* ordered YTa0.5Nb0.5O4 (P2, monoclinic), neutral Ta self-interstitial (Ta_{i}), 24-atom cell, from the pure elements: DFT (PBE) ΔE_f 4.2 eV